* LuNiGa (space group No. 187): optPBE-vdW V/N 17.9 Å³/atom
* BaRh2GaAs (space group No. 107), (100) in-plane biaxial strain of -0.5%: optB88-vdW V/N 21.7 Å³/atom
* TiIrRuSn (space group No. 119): HISS lowest optical-branch frequency at the BZ center (negative for an imaginary mode) 139.2 cm^-1
* Sr2SnPbSi (space group No. 6): HSE12s lowest optical-branch frequency at the BZ center (negative for an imaginary mode) 50.94 cm^-1
* B3N2P (space group I-4m2), +1.5% biaxial strain in the (110) plane: GAM ΔE vs. the undeformed cell 6.265 meV atom⁻¹, mean in-plane stress σ∥ (positive = tensile) 9.018 GPa
* Al3InP2AsSb (space group No. 1): PBEsol+D3 (remark: doubtful: it includes the strain energy of another functional's geometry) formation enthalpy -0.33 eV atom⁻¹
* Cs2SrCaI2Br4 (space group No. 139): MACE-MPA-0 (machine-learned potential) V/N 44.1 Å³/atom
* CdHg2Se3 (space group No. 156): r²SCAN (remark: without LO-TO splitting) ω_max(Γ) 182 cm^-1
* YScPd2 (space group No. 225): GGA-PBEsol (remark: without LO-TO splitting) ω_max(Γ) 206 cm^-1
* TaSbO5 (space group No. 85): r2SCAN+D3(BJ)-ATM formation enthalpy -2.15 eV atom⁻¹
* Ta8In (space group No. 139): PET-OMat-S (machine-learned potential) (remark: without LO-TO splitting) ω_max(Γ) 168 cm^-1
* Cs2NbOF5 (space group No. 107): vdW-DF-cx formation enthalpy -3.22 eV atom⁻¹